Crystal; Symmetry; System; Functional; Remark; Result
SrSn3S4; P21; -; r2SCAN+rVV10; -; formation energy -1.01 eV per atom
Mn4Cu3As4; P-42m; -; r2SCAN meta-GGA; -; volume 15.8 Å³ per atom
CdI2O4Pb4; C2/m, No. 12; -; r2SCAN+rVV10; -; "density 8.19 g/cm³; cohesive energy 3.71 eV/atom"
RuSc2(110) slab; I4/mcm, No. 140; -; DFT (PBE); -; surface energy 1.37 J/m²
B2 NbRu(111) slab; -; -; r2SCAN meta-GGA; -; surface energy 2.28 J/m²
PoO2; Fm-3m; -; HSE06 hybrid DFT; -; calculated band gap 2.59 eV
ScOF; Fddd; -; HSE06 hybrid DFT; -; "bulk modulus in HSE06 164 GPa; shear modulus in HSE06 77 GPa; Young's modulus in HSE06 200 GPa"
AcPaO4; Cmc21; -; r2SCAN+rVV10; -; formation energy -3.86 eV per atom
Si: the Si(001) surface with 2 F and 1 Si added, structure c6ad65; -; -; r2SCAN meta-GGA; -; energy from the start -0.37 eV
Ba2GaIr; Pmmn, No. 59; -; r2SCAN meta-GGA; -; volume 32.0 Å³ per atom
Cs2Pt5GaP2; I4/mmm; no spin; r2SCAN+rVV10; -; volume 25.0 Å³ per atom
Lu2O2S(0001) slab; P6_3/mmc, No. 194; -; r2SCAN meta-GGA; -; surface energy 1.08 J/m²
BaP; Fm-3m, No. 225; -; r2SCAN+rVV10; -; "largest atomic moment 0.73 μB; magnetisation 0.16 T; size of the spin polarisation at Fermi level 95 %; lead of parallel spins over the best other order 4 meV per magnetic atom"
Ca2Ir; Fm-3m; (110) surface; DFT (PBE); -; work function 3.09 eV
SiMe2Cl2, 100 °C; -; -; B3LYP-D3(BJ); -; "saddle energy on oxide 0.57 eV; reaction energy on oxide -0.41 eV"
InLu; P4/mmm, No. 123; -; DFT (PBE); -; calculated band gap 0.00 eV
LuRu2Ti; Fm-3m, No. 225; -; DFT (PBE); -; net magnetic moment 0.00 μB per atom
HNaO4Se; P2_1/c, No. 14; -; G₀W₀@r2SCAN; -; "least direct gap by G0W0 from r2SCAN 7.74 eV; excess of the least direct gap over the band gap by G0W0 from r2SCAN 0.02 eV"
MgN6TiW3; P-31m, No. 162; -; r2SCAN meta-GGA; -; formation energy -1.03 eV per atom
1.6-µm-thick Al4As3Sb layer doped at 1 × 10¹⁵ cm⁻³; -; -; DFT (PBEsol); -; energy above the binaries 27.3 meV per atom
Pd grown at 0.05 ML/s on Pd(100) held at 350 K; -; -; VASP (PBE); -; "terrace barrier 0.737 eV; descent barrier 0.901 eV; log10 of the islands per cm² 13.01; seed left bare at 1 ML 29.5 %; atoms swapped into the seed 0.0 %"
FHSr; P4_2/mmc, No. 131; -; r2SCAN meta-GGA; -; electronic permittivity by r2SCAN 2.65
HfOs(110) slab; Pm-3m, No. 221; -; PET-MAD; -; adsorption energy of whole N2 by a learned potential, which relaxed the structures -1.30 eV
SnTaS2; P63/mmc; (0001) surface; r2SCAN meta-GGA; -; surface energy 0.40 J/m²
Cu2PbS4Si; Pmn2_1, No. 31; -; r2SCAN+rVV10; -; formation energy -0.56 eV per atom
Al2F3H3; R-3, No. 148; -; r2SCAN meta-GGA; -; net magnetic moment 0.00 μB per atom
SnSe:Na ([Na] = 10^18.1 cm⁻³, growth temperature 200 °C, anion share 1); -; -; HSE (33% exact exchange) defect energies in mass action; an upper limit; log10 of the compensating charge per cm³ 12
Co2GeMn(110) slab; Fm-3m, No. 225; -; RPBE; -; "adsorption energy of H by RPBE -0.74 eV; adsorption energy of N by RPBE -0.76 eV; adsorption energy of H less that of N by RPBE 0.01 eV"
CsCl-type LiPd; Pm-3m; (210) surface; r2SCAN meta-GGA; -; work function 3.70 eV
BeCsPSe4; I-4, No. 82; -; r2SCAN+rVV10; -; volume 28.5 Å³ per atom
BMe(C(F)F)Cl, 100 °C; -; -; B3LYP-D3(BJ); -; "saddle energy on oxide 0.12 eV; reaction energy on oxide -0.57 eV"
BiCaPd6; I4/mmm, No. 139; -; r2SCAN meta-GGA; -; formation energy -0.38 eV per atom